| Compound | Space group | Functional | Result |
|---|---|---|---|
| Al5Ca2 | C2/m, monoclinic | r2SCAN meta-GGA | width of the photon-energy range with hyperbolic dispersion 0.00 eV; mean ε2 over 800–2500 nm (interband only, no Drude term) 35 |
| P | P2/m | r2SCAN+rVV10 | C44 7.2 GPa; C55 9.7 GPa; C66 54.1 GPa; C15 1.2 GPa; C25 3.3 GPa; C35 -1.1 GPa |
| spinel Ga2MgO4 | Fd-3m, cubic | HSE06 hybrid DFT | calculated smallest direct gap 5.14 eV; calculated band gap in the presence of spin-orbit coupling 5.13 eV |
| Y2NiIr4Ge3 | P-4m2 | r2SCAN meta-GGA | orbital-resolved DOS at EF for Y 4d (eV⁻¹ per Y atom) 0.48; orbital-resolved DOS at EF for Ni 3d (eV⁻¹ per Ni atom) 0.93; orbital-resolved DOS at EF for Ir 5d (eV⁻¹ per Ir atom) 0.40; orbital-resolved DOS at EF for Ge 4s (eV⁻¹ per Ge atom) 0.053; orbital-resolved DOS at EF for Ge 4p (eV⁻¹ per Ge atom) 0.27 |
| Ni2TiGe | Fm-3m | r2SCAN meta-GGA | unscreened plasma frequency 3.77 eV; Fermi velocity vF (rms) 3.59 ×10⁵ m/s; ρ0 × λ 12.6 ×10⁻¹⁶ Ω m² |
| SrCa6Mg5 | Cmmm | r2SCAN meta-GGA | ħω_p (intraband, unscreened) 3.26 eV; smallest principal value of unscreened ħω_p 2.96 eV; first (lowest) plasmon energy 9.24 eV; LSPR quality factor −ε′/ε″ (λ = 633 nm) 1.3; solar absorptance at zero transmittance 27 %; T_vis of a 10 nm film 49 % |
| C11H9CeN2O7 | P-1 | r2SCAN+rVV10 | magnetic moment on the cerium atom 0.94 Bohr magnetons |
| Sr5Ta4O15 | P-3m1 | r2SCAN meta-GGA | bulk modulus B 137 GPa |
| TiMnBi2O6 | R3, rhombohedral | r2SCAN+U | site-averaged Mn spin moment (incl. induced contributions) 5 Bohr magnetons |
| ordered Rb1.5K0.5ThSe3 | C2/m, monoclinic | r2SCAN+rVV10 | volume per atom 33.9 Å3/atom |
| Co3Y2 | Cmce, orthorhombic | r2SCAN meta-GGA | smallest cobalt–cobalt separation d_min 2.32 Å; shortest Y–Co distance 2.85 Å |
| TiGeSi | C2/c, monoclinic | r2SCAN meta-GGA | bulk modulus B 135 GPa |